r²SCAN gives BGaIn2Sb4 (Pmm2, no. 25) a near-Fermi-level density of states (DOS, window half-width ≈ 0.4 eV) of 0.060 states/eV per atom.
GGA-PBEsol predicts that a neutral Au vacancy defect (site 1 of 4) in AlAu8Pd2 (P-1, no. 2) (33-atom supercell, elemental reference states) has a formation energy of 0.89 eV.
r²SCAN gives ordered Hf0.5Zr0.25Ti0.25N (C2/m, no. 12) a near-Fermi-level density of states (DOS, window half-width ≈ 0.2 eV) of 0.363 states/eV per atom.
LDA gives ordered Sr0.5Ca0.5Ge2O5 (P1, no. 1) a calculated bandgap energy of 2.59 eV.